HSE06 gives a Na dopant on a Mg site complexed with a Ga dopant on a Mg site in magnesia (Fm-3m) (charge -1, spin 1/2, about C2v symmetry, nucleus: Mg with 6 O at 2.03 to 2.12 Å, 4.31 Å from the atom with the most spin, mean of 2 alike) (remark: this charge is never the stable one; the isotropic part lacks core polarization) a ²⁵Mg principal hyperfine coupling constant of smallest magnitude of -6.95 MHz, a ²⁵Mg A-tensor eigenvalue ranked second by absolute value of -6.95 MHz and a ²⁵Mg HFC principal component Aii (largest in magnitude) of -7.95 MHz. HSE06 gives a Sr dopant on a Hf site complexed with a Mg dopant on a Hf site in ordered Hf0.5Zr0.5O2 (Pc) (polar orthorhombic phase, Hf and Zr in alternate (001) planes, charge -1, spin 1/2, about C1 symmetry, nucleus: Mg with 7 O at 1.92 to 2.31 Å, part of the defect, 2.13 Å from the atom with the most spin) (remark: this charge is never the stable one; the isotropic part lacks core polarization) a ²⁵Mg principal hyperfine coupling constant of smallest magnitude of 1.73 MHz, a ²⁵Mg A-tensor eigenvalue ranked second by absolute value of 2.43 MHz and a ²⁵Mg HFC principal component Aii (largest in magnitude) of 2.51 MHz.